Ba3 N4 W1 in Pbca / HSE06 / calculated min. direct gap 2.93 eV